DFT results

compound  method  Stark shift of the gap [meV]  gate voltage [V]  capacitance-equivalent thickness [nm]
H|Ge1Si1|H at −3% strain with 3.1×10¹² electrons per cm²  Ours   (LDA, charged gate)  53  1.38  1.87